Computed values

monoclinic Sc₆Te₄S (space group C2/m) by GGA-PBEsol (remark: doubtful: the cell and its end members may not have kept one structure) → excess enthalpy over a mechanical mixture of C2/m Sc₆S₅ and C2/m Sc₆Te₅ -9.977 meV/atom
monoclinic Sc₆Te₃S₂ (space group C2) by GGA-PBEsol (remark: doubtful: the cell and its end members may not have kept one structure) → excess enthalpy over a mechanical mixture of C2/m Sc₆S₅ and C2/m Sc₆Te₅ 26.45 meV/atom